Calculated properties

compound; symmetry; case; functional; result
Pb2CdI6; P-31m; two-dimensional crystal, thickness of 2 layers; rev-vdW-DF2; ionization energy 6.4 eV
Y2RhSn; P2_1/m; (100) slab, thickness t = 11.6 Å; vdW-DF3-opt1; DOS within ~0.2 eV of EF 0.767 states/eV per atom